Simulation summary

compound  space group  method  Eg (r2SCAN, no SOC) [eV]
monoclinic H8 K1 N4 Y1  C2/c, #15  r2SCAN  3.32
orthorhombic ordered InSe0.75S0.25  Pmn21, #31  r2SCAN  0.88
monoclinic Ba1 In2 P2  P21/c, #14  r2SCAN  1.47
monoclinic C8H6O5Zn  C2/c, #15  r2SCAN  3.33
La3NSe3  P21/c  r2SCAN  1.64
ScZr3F15  R-3c  r2SCAN  6.30
rhombohedral B4 Ga3 La1 O12  R32, #155  r2SCAN  5.20
monoclinic As3 Ge2 Si1  C2/m, #12  r2SCAN  0.80
C6H6N4O8  P-1  r2SCAN  3.30
trigonal Bi2 Fr3 La1 O6  P-3m1, #164  r2SCAN  3.25
triclinic B1 O1 S1  P1, #1  r2SCAN  1.38
rhombohedral In1 Na4 O8 Tl3  R-3m, #166  r2SCAN  1.28
monoclinic Au2 K2 Te4 Th1  C2/m, #12  r2SCAN  0.69
tetragonal Ga1 K1 Po2  I4/mcm, #140  r2SCAN  0.52
cubic Li1 Na1 Sb1 Tl1  F-43m, #216  r2SCAN  0.70
Li3Cd2AuO6  C2/m  r2SCAN  1.85
orthorhombic Ag1 La1 Se2  P212121, #19  r2SCAN  1.99
tetragonal Ag1 H2 Rb1  I-42d, #122  r2SCAN  2.84
orthorhombic Ge1 Se3 Te1 Zr1  Cmc21, #36  r2SCAN  0.63
monoclinic H4 Ir1 Mg1 Na1  P21/m, #11  r2SCAN  1.22
monoclinic Cs1 Nb1 O8 P2  P21/c, #14  r2SCAN  3.98
rhombohedral C2 Mg1 O6 Sn1  R-3, #148  r2SCAN  4.09
orthorhombic Ca2 La1 N4 V1  Pmn21, #31  r2SCAN  2.12
monoclinic Ac1 Cs1 O3 Pd1  C2/m, #12  r2SCAN  0.48